Simulation summary

## AlIrCoZr (F-43m, cubic)
r2SCAN results
total DOS at the Fermi energy calculated with SOC: 0.28 per eV per atom
E_coh with spin-orbit coupling: 5.86 eV per atom

## C16H16O6 (P-1)
r²SCAN+rVV10 shifted to the HSE06 gap results
direct-transition absorption onset at α = 1 × 10⁴ cm⁻¹: 3.97 eV
calculated offset of the absorption onset above the band gap: 0.16 eV
direct-transition absorption onset at α = 10 × 10⁴ cm⁻¹: 3.97 eV
direct-transition absorption coefficient α(589 nm): 0.00 per μm
ideal PCE at 0.5 μm absorber thickness (direct transitions only): 0.0 %

## AlBa2AsSe5 (Pnma, orthorhombic)
r²SCAN+SOC results
SOC-induced valence-band spin splitting: 0.00 meV
spin-splitting parameter α of the valence band: 0.00 eV Å
spin splitting of the conduction band: 0.00 meV
spin-splitting coefficient α for conduction electrons: 0.00 eV Å

## TcCePH (P4/nmm, tetragonal)
r2SCAN results
number of 3p electrons per phosphorus atom in filled states: 3.4
EF-referenced center of mass of the occupied P 3p partial DOS: -4.35 eV
number of 1s electrons per hydrogen atom in filled states: 1.1
EF-referenced center of mass of the occupied H 1s partial DOS: -4.46 eV

## In2Ag2La2Ba (R-3m, rhombohedral)
r2SCAN results
real dielectric function ε1(633 nm): -2.2
dielectric loss factor ε″ at 633 nm wavelength: 19

## C16H17N (P21)
r²SCAN+rVV10 results
energy above the hull (EAH): 169 meV/atom
cohesive energy: 4.94 eV per atom
density: 1.20 g cm⁻³

## BaMgAg (P-62m)
r2SCAN results
number of 5p electrons per barium atom in filled states: 6.0
EF-referenced center of mass of the occupied Ba 5p partial DOS: -14.13 eV
number of 4d electrons per silver atom in filled states: 9.9
EF-referenced center of mass of the occupied Ag 4d partial DOS: -5.01 eV

## SmHoCl3 (C2/m)
r²SCAN+rVV10 results
mean atomic volume: 26.0 Å^3/atom